Computed values

crystal & symmetry & system & functional & remark & result \\
\hline
Heusler TiCo2Sn & Fm-3m & +3% biaxial strain in the (110) plane, other dimensions held & DFT-PBEsol & - & mean nearest-neighbor separation 2.622 angstrom; minimum first-shell coordination distance d_min of Ti 2.617 angstrom; largest Ti–ligand distance in the first coordination shell 2.686 angstrom \\
Fe5Ga & P4/mmm & on the lattice of Fe5Si & DFT-r2SCAN & - & mean nearest-neighbor separation 2.459 angstrom; average of the 8 shortest interatomic distances from the Ga site 2.488 angstrom \\
tetragonal Hg3SeTe2 & I-4m2 & under +1.2% shear between [100] and [001] & DFT-PBEsol & - & mean nearest-neighbor separation 2.750 angstrom; minimum first-shell coordination distance d_min of Te 2.806 angstrom; largest Te–ligand distance in the first coordination shell 2.815 angstrom \\
β-InSe & - & under +3.38% shear between [11-20] and [1-100] & HSE06+D3 & - & mean nearest-neighbor separation 2.632 angstrom; minimum first-shell coordination distance d_min of In 2.632 angstrom; largest In–ligand distance in the first coordination shell 2.790 angstrom \\
tetragonal BePbN2 & I-42d & with the lattice vectors of BeGeN2 & DFT-HSE06 & - & mean nearest-neighbor separation 1.730 angstrom; average of the 4 shortest interatomic distances from the Pb site 2.045 angstrom \\
Ce2FeGe4 & Amm2 & +2% uniaxial strain along [100], other dimensions held & DFT-PBEsol & - & mean nearest-neighbor separation 2.580 angstrom; minimum first-shell coordination distance d_min of Fe 2.307 angstrom; largest Fe–ligand distance in the first coordination shell 2.348 angstrom \\
orthorhombic Zr5In & Cmmm & with the lattice vectors of Ti5In & DFT-PBEsol & - & mean nearest-neighbor separation 2.878 angstrom; average of the 12 shortest interatomic distances from the Zr site 2.902 angstrom \\
trigonal ordered Cs0.5Na0.5CdSb & P-3m1 & uniaxially strained by +3% along [1-100], zero transverse strain & DFT-r2SCAN & - & mean nearest-neighbor separation 3.128 angstrom; minimum first-shell coordination distance d_min of Cd 2.904 angstrom; largest Cd–ligand distance in the first coordination shell 3.355 angstrom \\
tetragonal Y2RuZnC & P4/mmm & +2% biaxial (100) strain at constant perpendicular cell length & DFT-r2SCAN & - & mean nearest-neighbor separation 2.423 angstrom; minimum first-shell coordination distance d_min of C 1.974 angstrom; largest C–ligand distance in the first coordination shell 1.974 angstrom \\
monoclinic InAl5As5Sb & Cm & with the lattice vectors of InAl5P5Sb & DFT-r2SCAN & - & mean nearest-neighbor separation 2.412 angstrom; average of the 4 shortest interatomic distances from the As site 2.432 angstrom \\
orthorhombic Mg2PdO3 & Immm & with the lattice vectors of Mg2NiO3 & DFT-r2SCAN & - & mean nearest-neighbor separation 2.021 angstrom; average of the 6 shortest interatomic distances from the Pd site 2.170 angstrom \\
tetragonal Nb5W4Co & P4/mmm & +3% biaxial (100) strain at constant perpendicular cell length & DFT-r2SCAN & not the ground state; doubtful & mean nearest-neighbor separation 2.815 angstrom; minimum first-shell coordination distance d_min of W 2.811 angstrom; largest W–ligand distance in the first coordination shell 3.353 angstrom \\
tetragonal BaCoSn3 & I4mm & under +1.2% shear between [110] and [001] & DFT-r2SCAN & - & mean nearest-neighbor separation 2.717 angstrom; minimum first-shell coordination distance d_min of Ba 3.462 angstrom; largest Ba–ligand distance in the first coordination shell 3.867 angstrom \\
rhombohedral BeCd3S2Se2 & R3m & with the lattice vectors of BeZn3S2Se2 & DFT-PBEsol & - & mean nearest-neighbor separation 2.259 angstrom; average of the 4 shortest interatomic distances from the Cd site 2.395 angstrom \\
monoclinic Ag7Au & C2/m & with the lattice vectors of Ag7Cu & DFT-r2SCAN & - & mean nearest-neighbor separation 2.845 angstrom; average of the 12 shortest interatomic distances from the Au site 2.868 angstrom \\
CaAuGa & Pnma & +5.4% shear strain between [001] and [100] & DFT-r2SCAN & - & mean nearest-neighbor separation 2.773 angstrom; minimum first-shell coordination distance d_min of Ca 3.021 angstrom; largest Ca–ligand distance in the first coordination shell 3.838 angstrom \\
orthorhombic HfV2N & Cmmm & with the lattice vectors of HfTi2N & DFT-r2SCAN & - & mean nearest-neighbor separation 2.123 angstrom; average of the 2 shortest interatomic distances from the V site 2.066 angstrom \\
orthorhombic ordered In0.5Al0.5P0.25As0.75 & Cmm2 & +3% biaxial (001) strain at constant perpendicular cell length & DFT-HSE06 & - & mean nearest-neighbor separation 2.521 angstrom; minimum first-shell coordination distance d_min of In 2.611 angstrom; largest In–ligand distance in the first coordination shell 2.660 angstrom \\
orthorhombic Pt6GeSi2 & Fmmm & +1.6% biaxial (001) strain at constant perpendicular cell length & DFT-r2SCAN & - & mean nearest-neighbor separation 2.512 angstrom; minimum first-shell coordination distance d_min of Si 2.506 angstrom; largest Si–ligand distance in the first coordination shell 2.514 angstrom \\
tetragonal Ca2Ag8BiSb & P-4m2 & under +6.75% shear between [100] and [001] & DFT-r2SCAN & - & mean nearest-neighbor separation 2.912 angstrom; minimum first-shell coordination distance d_min of Bi 3.227 angstrom; largest Bi–ligand distance in the first coordination shell 3.596 angstrom \\
Au2Ag6Bi & Immm & +2.25% shear strain between [100] and [001] & DFT-r2SCAN & - & mean nearest-neighbor separation 2.845 angstrom; minimum first-shell coordination distance d_min of Au 2.896 angstrom; largest Au–ligand distance in the first coordination shell 3.093 angstrom \\
rhombohedral Co3Ni2AgIn2 & R3m & with the lattice vectors of Pd3Ni2AgIn2 & DFT-r2SCAN & - & mean nearest-neighbor separation 2.589 angstrom; average of the 8 shortest interatomic distances from the Co site 2.686 angstrom \\
tetragonal ScSbS & P4/nmm & uniaxially strained by +4.5% along [001], zero transverse strain & DFT-r2SCAN & - & mean nearest-neighbor separation 2.675 angstrom; minimum first-shell coordination distance d_min of Sc 2.601 angstrom; largest Sc–ligand distance in the first coordination shell 3.374 angstrom \\
hexagonal Sb3Te4 & P63/m & with the lattice vectors of Sb3Se4 & DFT-r2SCAN & - & mean nearest-neighbor separation 2.963 angstrom; average first-shell bond length around the Te site 3.024 angstrom \\
tetragonal Fe2CoNi & P4/mmm & with the lattice vectors of Fe2NiPt & DFT-PBEsol & - & mean nearest-neighbor separation 2.569 angstrom; average of the 12 shortest interatomic distances from the Co site 2.580 angstrom \\
InC12 & - & 2D sheet, with the lattice vectors of LiC12 & DFT-r2SCAN & - & mean nearest-neighbor separation 1.600 angstrom; thickness t measured between outermost atomic centres 6.765 angstrom; average of the 12 shortest interatomic distances from the In site 3.671 angstrom \\
tetragonal Sr4Zn & I4/mmm & +2.4% biaxial (100) strain at constant perpendicular cell length & DFT-r2SCAN & - & mean nearest-neighbor separation 3.684 angstrom; minimum first-shell coordination distance d_min of Zn 3.444 angstrom; largest Zn–ligand distance in the first coordination shell 3.444 angstrom \\
hexagonal Nb2SiC & P63/mmc & +2% biaxial (0001) strain at constant perpendicular cell length & DFT-r2SCAN & - & mean nearest-neighbor separation 2.352 angstrom; minimum first-shell coordination distance d_min of Si 2.684 angstrom; largest Si–ligand distance in the first coordination shell 2.684 angstrom \\
hexagonal TaCu5 & P-62m & uniaxially strained by +3% along [0001], zero transverse strain & DFT-r2SCAN & - & mean nearest-neighbor separation 2.583 angstrom; minimum first-shell coordination distance d_min of Ta 2.591 angstrom; largest Ta–ligand distance in the first coordination shell 2.702 angstrom \\
tetragonal ordered RhPdSb0.5As0.5 & P4mm & uniaxially strained by +2% along [110], zero transverse strain & DFT-r2SCAN & - & mean nearest-neighbor separation 2.484 angstrom; minimum first-shell coordination distance d_min of Pd 2.463 angstrom; largest Pd–ligand distance in the first coordination shell 2.936 angstrom \\
Rh3ReAs4 & Pm & +2% biaxial strain in the (001) plane, other dimensions held & DFT-r2SCAN & - & mean nearest-neighbor separation 2.463 angstrom; minimum first-shell coordination distance d_min of Rh 2.462 angstrom; largest Rh–ligand distance in the first coordination shell 3.104 angstrom \\
tetragonal Tl2InBr4Cl & I4mm & with the lattice vectors of Cs2InBr4Cl & DFT-r2SCAN & - & mean nearest-neighbor separation 2.757 angstrom; average of the 10 shortest interatomic distances from the Tl site 3.892 angstrom \\